Computed values

[r2SCAN meta-GGA] Li2MgBi (P4/mmm, No. 123), indium substituting for bismuth (In_Bi), site fraction 1/8 (remark: doubtful): substitution energy = 1.02 eV
[r2SCAN meta-GGA] AlIn3N4 (P-43m): bulk modulus = 156 GPa